Simulation summary

Formula; Case; Method; Remark; Result
bare CoSi2(111), ending in a Si-Co-Si trilayer; ordered monolayer of the thiol C8H18S (R-SH → RS* + ½ H2, R = octyl), 3.28 molecules per nm², 2 per cell; r²SCAN+rVV10 on rev-vdW-DF2 geometries; "this kind of calculation missed its lab check; such changes were mostly too negative"; overlayer-induced change in work function ΔW -1.70 eV
amorphous 1:3:6 indium-gallium-zinc oxide; O atom (neighbours Ga at 1.87 Å (which has 4 O), Zn at 1.96 Å (4 O), Zn at 2.03 Å (4 O), Zn at 2.04 Å (4 O)), defect-free, quenched sample 7, 1 eV broadening, energy scale calibrated to ZnO's measured peak; r²SCAN with half a core hole; "such values missed their lab check; a learned potential made the glass"; "oxygen K-edge XAS onset (0.25 Mb cross-section threshold) 532.40 eV; centroid energy of the O K-edge absorption spectrum between 528 and 548 eV 539.29 eV; oxygen K-edge absorption peak energy (1st of 3 peaks) 537.5 eV; hν at the 2nd of 3 O K-edge absorption maxima 543.8 eV; O K-edge absorption peak energy (3rd of 3 peaks) 547.1 eV"